Computed values

crystal; system; method; remark; adsorption energy (negative if bound) [eV]
acetylacetone (enol) adsorbed on amorphous Ta2O5 with 4.7 OH per nm²; non-dissociative adsorption, θ = 0.79 nm⁻²; HSE06-D3//r2SCAN+rVV10; "not checked against measurements; one small patch, and a learned potential made the glass; the surface is metastable, as it has a lower form"; -1.47